Simulation summary

Formula & System & Method & Remark & Result \\
\hline
a-In–Ga–Zn–O with cation ratio In:Ga:Zn = 2:1:3 & metal with a share of the trapped electrons at an O vacancy (charge 0) & HSE06 on r2SCAN geometries & such values missed their lab check; a learned potential made the glass; some sites may ionize in a larger cell; some sites include a lasting rearrangement of the glass & zinc-67 quadrupolar coupling magnitude C_Q averaged across 7 sites where the atom is zinc 24.6 MHz; 7-site minimum of the magnitude of C_Q = eQV_zz/h for Zn-67 where the atom in question is Zn 9.5 MHz; unsigned ⁶⁷Zn QCC (C_Q), max. over 7 Zn sites 45.6 MHz; 1σ dispersion in the magnitude of C_Q (e²qQ/h) for ⁶⁷Zn over 7 zinc sites 12.7 MHz \\
reduced-density amorphous InGaZnO4 (ρ = 5.24 g cm⁻³) & metal with a share of the trapped electrons at interstitial H (charge -1; with two electrons trapped on metals) & HSE06 on r2SCAN geometries & such values missed their lab check; a learned potential made the glass; some sites may ionize in a larger cell; most sites include a lasting rearrangement of the glass; most sites are probably less stable than at charge +1 & zinc-67 quadrupolar coupling magnitude C_Q averaged across 5 sites where the atom is zinc 25.5 MHz; 5-site minimum of the magnitude of C_Q = eQV_zz/h for Zn-67 where the atom in question is Zn 11.0 MHz; unsigned ⁶⁷Zn QCC (C_Q), max. over 5 Zn sites 42.3 MHz; 1σ dispersion in the magnitude of C_Q (e²qQ/h) for ⁶⁷Zn over 5 zinc sites 11.8 MHz \\